Q: What does HSE06 give for a pair made of the Si vacancy and a P atom occupying a Si lattice site (V_Si–P_Si) in 4H-carborundum (4H polytype, charge 0, spin 3/2, on the hexagonal site of Si and the quasi-cubic site of Si, about Cs symmetry, nucleus: C with 1 P at 1.75 Å and 2 Si at 1.86 Å, 3.4 Å from the atom with the most spin)?
A: The isotropic ¹³C hyperfine coupling a is 42.2 MHz, the axial ¹³C hyperfine coupling b (A∥ = a + 2b) is 11.9 MHz, the net spin on the atom (in its Voronoi cell) is 0.392 electrons, the net s spin on the atom (in its PAW sphere) is 0.024 electrons and the net p spin on the atom (in its PAW sphere) is 0.206 electrons.

Q: What does PBEsol on HSE06 geometries give for a Cl substitutional (Cl_C) in diamond (carbon) (charge +2, spin 1/2, about C3v symmetry, nucleus: C with 4 C at 1.52 to 1.54 Å, 3.67 Å from the atom with the most spin, mean of 3 alike)?
A: The isotropic ¹³C hyperfine coupling a is 10.1 MHz, the axial ¹³C hyperfine coupling b (A∥ = a + 2b) is 1.25 MHz and the net spin on the atom (in its Voronoi cell) is 0.009 electrons.